Computed values

[GGA-PBEsol] monoclinic PtAuIn₃ (space group #10): E_form = -0.33 eV atom⁻¹
[GGA-PBEsol] monoclinic Li₂Ga₂SiS₆ (space group #9): E_form = -0.94 eV atom⁻¹
[GGA-PBEsol] K2NaLiPbO4 (space group Cm): E_form = -1.35 eV atom⁻¹
[r²SCAN] orthorhombic Au₂CuAgIn₄Te₈ (space group #38): E_form = -0.33 eV atom⁻¹